Crystal & Space group & Case & Functional & Result \\
\hline
B₇NP₆ & I4̄m2, #119 & +3% biaxial strain in the (001) plane, other dimensions held & DFT-r2SCAN & avg. NN distance r_NN 1.943 Å; smallest first-neighbour distance of boron 1.830 Å; first-shell B bond distance (max.) 1.977 Å \\
Mg₂SiO₄ & P3̄m1, #164 & -2.4% biaxial strain in the (0001) plane, other dimensions held & DFT-HSE06 & avg. NN distance r_NN 1.751 Å; smallest first-neighbour distance of silicon 1.608 Å; first-shell Si bond distance (max.) 1.647 Å \\
Heusler TiCo₂Al & - & +3% uniaxial strain along [001], other dimensions held & DFT-PBEsol & avg. NN distance r_NN 2.519 Å; smallest first-neighbour distance of titanium 2.519 Å; first-shell Ti bond distance (max.) 2.519 Å \\
Ba₂Pt₆Si & C2/m, #12 & on the lattice of Ca2Pt6Si & DFT-PBEsol & avg. NN distance r_NN 2.549 Å; mean distance d_avg of the 17 nearest atoms from the Ba site 3.229 Å \\
Nb₆FeBi₂ & P6̄2m, #189 & -4.5% biaxial strain in the (11-20) plane, other dimensions held & DFT-r2SCAN & avg. NN distance r_NN 2.635 Å; first-shell Nb bond distance (max.) 3.439 Å \\
WRu₈ & I4/mmm, #139 & +3% shear strain between [001] and [110] & DFT-r2SCAN & avg. NN distance r_NN 2.648 Å; smallest first-neighbour distance of ruthenium 2.640 Å; first-shell Ru bond distance (max.) 2.761 Å \\
Zr₄GaB & P4/mcc, #124 & on the lattice of Ta4GaB & DFT-r2SCAN & avg. NN distance r_NN 2.496 Å; mean distance d_avg of the 2 nearest atoms from the Zr site 2.496 Å \\
Mo5Ge3 & I4/mcm & -2.25% uniaxial strain along [110], other dimensions held & DFT-r2SCAN & avg. NN distance r_NN 2.533 Å; smallest first-neighbour distance of germanium 2.479 Å; first-shell Ge bond distance (max.) 2.823 Å \\